K2AuAs [Cmcm] / HSE06 / calculated band gap: 1.54 eV
Mg4Cl3FAt4 [I-42m, tetragonal] / WC / calculated band gap: 1.36 eV
Sc3ZnAl2 [P4/mmm], +3% biaxial strain in the (110) plane, other dimensions held / r2SCAN / density of states within about 0.2 eV of the Fermi energy: 0.528 states/eV per atom / ΔE vs. the undeformed cell: 20.67 meV atom⁻¹ / direction-averaged in-plane stress σ_ip (positive for tension): 5.422 GPa
NaZn2AlTe4 [I-42m] / optPBE-vdW / ΔE_f: -0.56 eV/atom
Al3Au5PdZr3 [Imm2, orthorhombic] / PET-OMat-S (machine-learned potential) / average volume per atom: 18.1 Å³/atom
MnFe3 [P63/mmc] / PBEsol (remark: doubtful) / calculated band gap: 0.00 eV
Ge3Si2 [I41/amd, tetragonal] / MACE-MPA-0 (machine-learned potential) / ΔE_f: 0.01 eV/atom
Cd7MgSSe7 [P3m1, trigonal] / r2SCAN+rVV10 / average volume per atom: 27.7 Å³/atom